{"formula": "polar orthorhombic ZrO2 whose cation sites are 3.12% Al and 3.12% Y, with 1.56% of the O sites vacant to compensate", "case": "fully relaxed, one Zr30AlYO63 special quasirandom structure (SQS), single-domain, x_1 along the long axis and x_3 along P, with P referenced to fluorite", "xc": "DFT-LDA", "remark": "not checked against measurements", "elastic stiffness C44 [GPa]": 77, "elastic stiffness C55 [GPa]": 78, "elastic stiffness C66 [GPa]": 114}
{"formula": "polar orthorhombic (Pca21) Hf0.5Zr0.5O2 with uncompensated vacancies on 1.56% of the O sites", "case": "(111) film at 0% biaxial strain, one quasi-random Hf16Zr16O63 cell, single domain, axis 1 the long one and 3 along the polarization as counted from fluorite", "xc": "r2SCAN meta-GGA", "remark": "not checked against measurements", "elastic stiffness C44 [GPa]": 91, "elastic stiffness C55 [GPa]": 88, "elastic stiffness C66 [GPa]": 129}
{"formula": "polar orthorhombic (Pca21) Hf0.5Zr0.5O2 with Y on 12.5% of the cation sites, Ce on 6.25% of the cation sites and compensating vacancies on 3.12% of the O sites", "case": "stress-free, one quasi-random Hf13Zr13Y4Ce2O62 cell, single domain, axis 1 the long one and 3 along the polarization as counted from fluorite", "xc": "DFT (PBEsol)", "remark": "not checked against measurements; the polar phase is strongly distorted; a more distorted form of the stress-free polar phase is lower", "elastic stiffness C44 [GPa]": 66, "elastic stiffness C55 [GPa]": 58, "elastic stiffness C66 [GPa]": 77}
{"formula": "Pca2₁ HfO2", "case": "(001) layer strained biaxially by +3%, no domain walls, long axis as 1 and polarization direction as 3, fluorite taken as the nonpolar reference", "xc": "DFT-LDA", "remark": "not checked against measurements", "elastic stiffness C44 [GPa]": 90, "elastic stiffness C55 [GPa]": 75, "elastic stiffness C66 [GPa]": 111}